First-principles data

At the r2SCAN ΔSCF on r2SCAN+rVV10 geometries level, an O atom (in CH3O; bonded to C, and to In of the surface) of the adsorbed product of the step MeOH → OMe* + H* (MeOH dissociates at a bond to H) on clean InAs(110) slab (coverage 0.64 per nm²) (remark: its lab check passed, but had no case like this; the product may have lower forms) shows a BE(O 1s) relative to E_vac of the surface prior to adsorption (single-line experimental calibration) of 534.44 eV.
At the r²SCAN level, GaAs (F-43m) with Tl on 3.12% of the Ga sites (6.9×10²⁰ cm⁻³) (periodic array of neutral dopants, at the undoped r2SCAN lattice, no spin-orbit coupling) (remark: not checked against measurements) shows a position of the L conduction-band minimum relative to E_c before doping of 0.409 eV and a shift of the L-point conduction band valley relative to E_C after doping of 0.001 eV.
According to r²SCAN, calcium oxide [Fm3̄m, No. 225] (in tension along [111], other stresses relaxed) (remark: past the first instability in r2SCAN) has a dilatation at 20% applied strain in tension of 15.6 %, a dilatation at 22.5% applied strain in tension of 18.4 %, a dilatation at 25% applied strain in tension of 21.3 %, a dilatation at 27.5% applied strain in tension of 24.6 %, a dilatation at 30% applied strain in tension of 28.1 % and a dilatation at 32.5% applied strain in tension of 31.5 %.
According to transition-state theory on RPBE//r2SCAN+rVV10, the reaction N2H4(g) + CH3* → N2H3* + CH4(g) (exchange with a surface group; the molecule's H atom bonds to the surface group's C atom, and the rest of the molecule stays on the surface) at a surface Ga atom on H-terminated GaN(0001) apart from the reaction site (H on three top atoms in four, a neighbouring Ga bears H, 1.05 nm² cell) (remark: not checked against measurements) has a log10 of the rate in s⁻¹ per unoccupied site for gas-phase reactant at 1 Torr crossing the barrier at 700 °C of -1.1, a log10 of the rate in s⁻¹ per unoccupied site for gas-phase reactant at 1 Torr crossing the barrier at 900 °C of -0.8, a log10 of the rate in s⁻¹ per unoccupied site for gas-phase reactant at 1 Torr crossing the barrier at 1100 °C of -0.5, a log10(k/s⁻¹) from the adsorbed state at 700 °C of 6.2, a log10(k/s⁻¹) from the adsorbed state at 900 °C of 7.4 and a log10(k/s⁻¹) from the adsorbed state at 1100 °C of 8.2.
At the r2SCAN+rVV10 level, a 3-atom Nb cluster on bare NiAl(110) (lowest flat-lying form) shows a shortest intracluster Nb–Nb distance of 2.48 Å, a shortest adsorbate–Ni(surface) distance of 2.51 Å, a q_B(cluster) of 0.34 e, a net Hirshfeld spin moment of the cluster of 0.1 μ_B and an adhesion energy relative to the free cluster frozen in its supported geometry (positive = bound) of 8.95 eV.
According to r²SCAN, a Ga atom (bonded to 4 O; 3.28 Å from the defect) at an O vacancy holding two H (charge +2; as one H on metal and a hydroxyl; the missing O was bonded to 1 In, 1 Ga and 2 Zn; nearest metals Ga at 1.9 Å, Zn at 2.0 Å, In at 2.6 Å, Ga at 3.3 Å and Zn at 3.5 Å) in amorphous In-Ga-Zn-O (In:Ga:Zn = 1:1:4) (remark: such values missed their lab check; a learned potential made the glass; the structure isn't a minimum in HSE06) has a ⁷¹Ga quadrupolar coupling constant C_Q of -10.1 MHz and an asymmetry parameter of the nuclear quadrupole interaction of 0.54.
According to optB88-vdW//rev-vdW-DF2, the reaction Ir(Me-amd)(CO)2* → Ir(Me-amd)(CO)* + CO* on Ir(111) precovered with 5.6 NH per nm² (1.61 nm² cell, Me-amd: N,N'-dimethylacetamidinate) (remark: the same calculation in rev-vdW-DF2 missed its lab check on clean surfaces' barriers; the layer has a lower arrangement that the search missed; the saddle has no imaginary mode on a rigid slab; the layer rearranges into a higher form than its reference, and a lower one may exist; the search may have missed a lower arrangement of the layer) has an E_a from the adsorbed reactant of 0.63 eV, an E_a,app (from the gas-phase reactant) of -1.81 eV and a transition-state destabilization relative to the clean surface, both energies referenced to the gas (positive = less stable) of 1.40 eV.
At the RPBE level, cobalt [P6₃/mmc, No. 194] (under a constant hydrostatic pressure of 8 GPa, in tension along [0001], other stresses relaxed, stress and strain counted from the hydrostatic state) shows a true tensile stress at 1% strain of 3.72 GPa, a true tensile stress at 2.5% strain of 8.82 GPa, a true tensile stress at 5% strain of 16.2 GPa, a true tensile stress at 7.5% strain of 22.5 GPa and a true tensile stress at 10% strain of 27.6 GPa.
At the HSE level, near-interface O vacancy in HfO₂/Ge(001) (5.7 Å into the amorphous HfO2 from interface 1, the upper (001) face of Ge against HfO2, at a site bonded to 3 Hf, Fermi level at the VBM of Ge, against O2 molecules) (remark: one site in one model; a lower structure may be missing; not checked against measurements) shows an E^f (q = +2) of 1.66 eV.
According to HSE, an O vacancy holding one H (charge 0; as H on metal; the missing O was bonded to 1 In, 1 Ga and 1 Zn; nearest metals Ga at 1.9 Å, Zn at 2.0 Å, In at 2.1 Å, In at 3.2 Å and In at 3.2 Å) in amorphous In-Ga-Zn-O (In:Ga:Zn = 2:3:1) (remark: not checked against measurements; a learned potential made the glass; it may ionize in a larger cell) has an energy relative to the average of the states with one more and one fewer electron (positive means this form is never stable) of 0.33 eV.
At the transition-state theory with Eckart tunneling on PW6B95-D3(BJ)//ωB97X-D3(BJ) level, the gas-phase ligand exchange Pt(CH3)3Cp + Al(CH3)3 → Pt(CH3)4 + Al(CH3)2Cp (remark: not checked against measurements) shows a log10 k_HPL at 100 °C (k in cm³/molecule/s) of -25.8, a log10 k_HPL at 200 °C (k in cm³/molecule/s) of -22.2, a log10 k_HPL at 300 °C (k in cm³/molecule/s) of -20.4 and a log10 k_HPL at 400 °C (k in cm³/molecule/s) of -19.5.
According to binary-encounter-Bethe (BEB) theory on G0W0 levels//ωB97X-D3(BJ), gaseous C6H5Br (name: bromobenzene) (remark: this method missed its lab check) has a maximum total electron-impact ionization cross section of 17.9 Å².